DFT results

[full matrix elements in PBEsol, on HSE06's bands] AgHg2AlS4 (I-42m): electron mobility μ_e (full matrix elements) = 340 cm²/Vs
[HSEsol] ordered Ga0.5Al0.5Sb (R3m): net magnetization = 0.00 Bohr magnetons per atom
[PBEsol] Ni2GaAl2 (P-3m1), (01-11) slab, nonmagnetic calculation: vacuum work function = 4.43 eV
[r2SCAN] rock-salt scandium monocarbide: calculated energy band gap = 0.00 eV [lab value: band gap 0 eV (a metal, no gap)]
[r2SCAN] Ta5Sb4 (I4/m): middle principal plasma frequency normalised by the highest = 0.88, integrated solar absorptance A_sol of an optically flat surface = 46 %, visible light transmission (VLT) at 200 nm film thickness = 0.00 %, Q_LSP (−ε′/ε″) at 555 nm = 0.00, reflectance at 555 nm = 48 %, polarization-dependent reflectance difference (555 nm) = 1 points
[r²SCAN, with independent particles] MnFe3Al4 (I4/mmm), gap: HSE06, wavelength: 193, period: 100, width: 30, height: 250: refractive index n of the film at 193 nm = 2.08, k_film(193 nm) = 2.18
[r²SCAN+rVV10] CuCd2AlTe4 (I-4): bulk elastic modulus = 50 GPa
[r2SCAN] MgV4Os5 (P4/mmm): ρ_calc = 14.13 g cm⁻³, decomposition energy (negative if stable) = 5 meV per atom, cohesion energy = 6.40 eV atom⁻¹, DOS(E_F) = 0.70 per eV per atom